DFT results

| Crystal | Theory | Calculated electronic band gap [eV] |
|---|---|---|
| Ruddlesden-Popper Sr3Fe2O6 | r2SCAN | 1.9 |